First-principles data

Compound; Space group; Case; Method; Remark; Result
Hf₆Sb₂As; -; film, in (101̄0) orientation,, ≈13-Å-thick layer with the outermost Hf substituted by Ti, indices in the ordered crystal's lattice basis; PBEsol; -; "average nearest-neighbor distance 2.752 angstrom; thickness between the outermost atoms 10.85 angstrom; substituent–host nearest-neighbor distance in the film 2.606 angstrom"
Y5AuSe4; I4/m; -; HSE06; -; DOS near EF (about ±0.4 eV) 0.334 states/eV per atom
ScInAl₂N₄; P3m1; neutral indium-on-scandium antisite defect (In_Sc) (site 2 of 2), 48-site supercell, all Δμ = 0 relative to the elemental phases; rVV10; doubtful: it includes the strain energy of another functional's geometry; formation energy 3.80 eV
Ca₂ScCu₉; C2/m; (1 0 0) surface plane, 12.2 Å slab; HSE06; -; E_vac − EF 3.17 eV
Cs₂AgIrCl₆; Fm3̄m; neutral copper interstitial (Cuᵢ), 30-site supercell, all Δμ = 0 relative to the elemental phases; TM; doubtful: it includes the strain energy of another functional's geometry; formation energy 2.33 eV
Pd₂AuSn₄; R3̄m; (101̄1) surface plane, 11.2 Å slab; r²SCAN+rVV10; -; DOS near EF (about ±0.2 eV) 0.305 states/eV per atom
Y2CuGa; Fm-3m; (110) surface, 9.9 Å film; mBEEF; -; E_vac − EF 3.56 eV
Ba₂ScFeO₆; Fm3̄m; neutral scandium vacancy (V_Sc), 40 atoms/cell; r²SCAN+rVV10; not the ground state; "calculated largest Eg near the Fermi energy 0.706 eV; calculated ε(lowest unoccupied) − ε(highest occupied) 0.000 eV"
Ca₂Mg₃Ag; P6₃/mmc; (101̄0) surface plane, 5.3 Å slab; LDA; doubtful: it includes the strain energy of another functional's geometry; surface energy per unit area 0.74 J/m^2
hexagonal PdTe; -; bismuth atom occupying a palladium lattice site (Bi_Pd), 4.17% Bi doping; r²SCAN; doubtful; DOS near EF (about ±0.4 eV) 0.475 states/eV per atom
Nb3N2; R-3c; (0001) surface, 10.3 Å film; HSE06; -; E_vac − EF 4.84 eV
DyTl₃; Pm3̄m; zinc atom occupying a thallium lattice site (Zn_Tl), sublattice concentration 1/24; HSE06; doubtful: the cells may be in different spin or electronic states, so their differences needn't come from the stated change; "DOS near EF (about ±0.4 eV) 0.285 states/eV per atom; DOS spin polarization near EF 0.51 %; total magnetization of the cell 40.86 μB; max. atomic spin moment ms 5.097 μB"
Sc₂C₃N₆; C2/m; -; r²SCAN; -; effective mass of electrons 0.85 m_e
MnIn; P4/mmm; -; PBEsol+SOC; -; "DOS near EF (about ±0.4 eV) 0.664 states/eV per atom; max. atomic spin moment ms 2.794 μB; largest absolute orbital contribution to an atom's magnetic moment 0.016 μB"
V₅W₄Ru; P4/mmm; (1 1 0) surface plane, 8.6 Å slab; r²SCAN+D3(BJ)-ATM; -; surface energy per unit area 3.44 J/m^2
Ag3AuSe2; R32; Zn substituting for Au, 1 in 4; HSE06; -; calculated ε(lowest unoccupied) − ε(highest occupied) 0.000 eV